{"compound": "Pb3Sn3S2Se4", "space_group": "P-3m1", "system": "(10-10) surface, 7.3 Å film", "method": "hybrid DFT (HSE06)", "theoretical Eg^dir [eV]": 1.246}
{"compound": "TaZr2TiSe8", "space_group": "C2/m", "system": "V(Se)^{0} defect (site 4 of 4), 24 atoms per supercell", "method": "GFN1-xTB (tight binding)", "remark": "doubtful: it relaxed to a cell whose proportions differ from the given one's by over 8%", "electronic DOS in a window of about ±0.4 eV centered on the Fermi energy [states/eV per atom]": 1.236}
{"compound": "Sc4Ge2O(1 0 0)", "space_group": "I4/mmm", "system": "t_film = 10.3 Å", "method": "DFT (PBEsol)", "electronic DOS in a window of about ±0.2 eV centered on the Fermi energy [states/eV per atom]": 0.985}
{"compound": "CoPd", "space_group": "P-6m2", "system": "(11-20) surface, 4.0 Å film", "method": "HSE12s", "highest spin moment of any atom [μ_B]": 2.620}
{"compound": "BaTa2O6 (barium metatantalate)", "space_group": "P4/mmm", "experiment": "BaTa2O6 (orthorhombic): band gap = 4.1 eV", "method": "DD-r²SCANH", "theoretical max. energy gap near EF [eV]": 4.294, "theoretical E_LUMO − E_HOMO [eV]": 4.294}
{"compound": "Al3PdHf2", "space_group": "P6_3/mmc", "system": "Al(Hf)^{0} defect, 36 atoms per supercell", "method": "DFT (r2SCAN)", "electronic DOS in a window of about ±0.4 eV centered on the Fermi energy [states/eV per atom]": 0.637}
{"compound": "LaFAt2", "space_group": "R3m", "system": "nanosheet, layer count 2", "method": "DFT (LDA)", "theoretical E_gap [eV]": 2.01}
{"compound": "CoCaSb2", "space_group": "P4/nmm", "method": "PBEsol+DMFT", "largest long-lived d-shell local moment in the paramagnetic state [μ_B]": 0.395, "instantaneous d-shell moment (maximum over sites) [μ_B]": 1.397, "m*/m_band": 1.504}